First-principles data

At the r²SCAN+rVV10 level, tetragonal Cs2LiCuCl6 (I4/mmm, No. 139) shows an in-plane (ab) hole effective mass of 3.7 mₑ and a mh* along c of 1.8 mₑ. According to r2SCAN, alpha-bismuth(III) arsenate has a hole effective mass at 11° from the c axis of 1.2 mₑ, a m*h,b of 4.0 mₑ and a hole effective mass at 11° from the normal to the bc plane of 8.6 mₑ. According to r²SCAN+rVV10, monoclinic SrAl2SiS6 (C2/c, No. 15) has a hole effective mass at 6° from the normal to the bc plane of 0.70 mₑ, a m*h,b of 0.93 mₑ and a hole effective mass at 6° from the c axis of 4.4 mₑ. At the r²SCAN+rVV10 level, monoclinic Cs4BrClF2 (P2/m, No. 10) shows a m*h,b of 1.6 mₑ and a hole mass along an axis tilted 6° from [101] of 27 mₑ. At the r²SCAN+rVV10 level, tetragonal La6FeBr10 (P41, No. 76) shows an in-plane (ab) hole effective mass of 17 mₑ and a mh* along c of 8.8 mₑ. At the r2SCAN level, trigonal SrRhSbO6 (P312, No. 149) shows an in-plane (ab) hole effective mass of 1.4 mₑ and a mh* along c of 31 mₑ. At the r2SCAN level, CeMg2TiN4 (Pmn21) shows a mh* along c of 0.44 mₑ, a m*h,a of 5.2 mₑ and a m*h,b of 7.3 mₑ. At the r²SCAN+U+rVV10 level, MnAlCl6 (C2) shows a hole mass along an axis tilted 11° from [101] of 1.5 mₑ, a m*h,b of 2.5 mₑ and a hole mass along an axis tilted 12° from [10−1] of 39 mₑ. At the r2SCAN level, rhombohedral KSr3BiO6 (R-3c, No. 167) shows an in-plane (ab) hole effective mass of 4.1 mₑ and a mh* along c of 5.0 mₑ. At the r²SCAN+rVV10 level, rhombohedral LiPd2S3 (R-3m, No. 166) shows an in-plane (ab) hole effective mass of 1.9 mₑ and a mh* along c of 0.49 mₑ. At the r²SCAN+U level, triclinic AgNiO(AsO4) (P-1, No. 2) shows a hole mass along an axis tilted 21° from [111] of 3.2 mₑ, a hole mass along an axis tilted 9° from [1−10] of 3.5 mₑ and a hole mass along an axis tilted 12° from [10−1] of 7.7 mₑ. At the r2SCAN level, monoclinic lanthanum(III) molybdate (C2/c, No. 15) shows a hole mass along an axis tilted 7° from [10−1] of 5.5 mₑ, a hole mass along an axis tilted 20° from [101] of 8.8 mₑ and a m*h,b of 21 mₑ. At the r2SCAN level, hexagonal perovskite Ba5Nb4O15 shows an in-plane (ab) hole effective mass of 3.8 mₑ and a mh* along c of 22 mₑ. At the r2SCAN level, orthorhombic Na2MgSiO4 (Pna21, No. 33) shows a mh* along c of 6.8 mₑ and a m*h,b of 12 mₑ. At the r²SCAN+rVV10 level, monoclinic RaSn2Cl6 (C2/m, No. 12) shows a m*h,b of 1.1 mₑ, a hole effective mass at 6° from the c axis of 1.6 mₑ and a hole effective mass at 6° from the normal to the bc plane of 9.6 mₑ. According to r²SCAN+rVV10, monoclinic KBSe4 (C2/c, No. 15) has a hole effective mass along [101] of 0.60 mₑ, a hole effective mass along [10−1] of 1.4 mₑ and a m*h,b of 7.5 mₑ. At the r²SCAN+rVV10 level, C2H10AlN (P21/c) shows a hole effective mass at 17° from the c axis of 2.1 mₑ, a m*h,b of 3.1 mₑ and a hole effective mass at 17° from the normal to the bc plane of 8.0 mₑ. According to r2SCAN, Na2Cr2TiSe6 (C2/m) has a m*h,b of 0.63 mₑ, a m*h,a of 0.65 mₑ and a mh* (⊥ ab plane) of 16 mₑ. According to r²SCAN+rVV10, monoclinic CuCr2O7·2H2O (P21/c, No. 14) has a hole effective mass at 16° from the normal to the bc plane of 12 mₑ and a m*h,b of 15 mₑ. According to r²SCAN+rVV10, monoclinic C14H16B2FeO4 (C2/m, No. 12) has a m*h,b of 49 mₑ. According to r2SCAN, monoclinic Sb4O5Br2 (P21/c, No. 14) has a m*h,b of 0.59 mₑ, a valence-band hole effective mass at an angle of 6° to a of 0.64 mₑ and a hole effective mass at 6 degrees from the direction perpendicular to the ab plane of 0.95 mₑ. According to r2SCAN, orthorhombic Cs3OsO5 (Cmcm, No. 63) has a m*h,a of 12 mₑ and a m*h,b of 14 mₑ. According to r2SCAN, tetragonal RbAg2VO4 (I-42m, No. 121) has an in-plane (ab) hole effective mass of 1.9 mₑ and a mh* along c of 0.84 mₑ. At the r²SCAN+rVV10 level, monoclinic SrBSe3 (P21/c, No. 14) shows a mh* (⊥ ab plane) of 1.2 mₑ, a m*h,a of 2.2 mₑ and a m*h,b of 2.3 mₑ.